Within DFT-r2SCAN, the (001) facet of BaMn2SbP [I4mm, No. 107] (remark: may be polar) is found to have a surface energy of 1.10 J/m². Within DFT-r2SCAN, Mg2Ni2H [Cmce] is found to have a density of 4.81 g/cm³, an energy above competing phases of 67 meV/atom, a cohesive energy of 3.15 eV/atom and a states at Fermi level of 0.42 per eV per atom. Within r2SCAN+U, LiMnFeO3 [Cm, No. 8] is found to have a volume of 11.7 Å³ per atom. Cu2NiWO5 [P-1, No. 2] was studied in PET-OMat, harmonic, on a structure that the potential relaxed and DFT didn't, where its lowest optical phonon at Γ (negative if imaginary) by a learned potential equals 8 cm⁻¹, its highest phonon at Γ without the LO shift by a learned potential equals 858 cm⁻¹, its lowest phonon among the waves that double the cell (negative if imaginary) by a learned potential equals -27 cm⁻¹, its most imaginary phonon (negative, or 0 if there is none) by a learned potential equals -27 cm⁻¹ and its top of the phonon spectrum by a learned potential equals 860 cm⁻¹.